Q: What does HSE06 give for Rh₂CrGaO₆ [C2/c, no. 15]?
A: The calculated band gap is 3.15 eV.

Task: estimate the r2SCAN result for Al₇Hf₂NaSi [P4/nmm, no. 129].
Answer: ρ_calc 5.08 g cm⁻³, cohesive energy (E_coh) 4.32 eV/atom and DOS(E_F) 0.222 per eV per atom

Task: estimate the r2SCAN result for the Heᵢ defect in Al₅RhTi [P4/mmm, no. 123].
Answer: net spin moment change of the simulation cell after inserting one helium atom 0.00 μB

Task: estimate the r2SCAN result for AlAuY₂ (211) [Fm-3m, no. 225].
Answer: γ_surf 1.19 J/m^2

Q: What does r2SCAN give for Co₄Fe₅Si [Cmmm, no. 65]?
A: The ρ_calc is 7.98 g cm⁻³, the energy relative to the most stable decomposition products is 16 meV per atom, the cohesive energy (E_coh) is 4.95 eV/atom and the DOS(E_F) is 0.30 per eV per atom.

Task: estimate the PBEsol result for the (001) surface of HfTl [Cmcm].
Answer: electron work function 4.33 eV

Q: What does r2SCAN give for the neutral V_O defect in HfMg₂Li₂O₅ [C2/m, no. 12] (μ_O at the O-rich limit)?
A: The formation enthalpy is 7.22 eV.

Task: estimate the r2SCAN+rVV10 result for Nb₅Bi₂O₄ [I4/mmm, no. 139].
Answer: ρ_calc 8.07 g cm⁻³, energy relative to the most stable decomposition products 113 meV per atom, cohesive energy (E_coh) 6.12 eV/atom and DOS(E_F) 0.33 per eV per atom

Q: What does r2SCAN give for La5IrS4 [I4/m]?
A: The formation energy per atom is -2.09 eV/atom.

Q: What does r2SCANh give for Sc2Se2S [C2/m]?
A: The net magnetic moment μ is 0.00 μB per atom.

Task: estimate the r2SCAN result for Al₄IrScGeSi [R3m, no. 160].
Answer: average volume per atom 18.2 Å3/atom

Task: estimate the r2SCAN result for Cu₃Ni₂Y [P6/mmm, no. 191].
Answer: shear modulus μ 63 GPa and Young's modulus E 165 GPa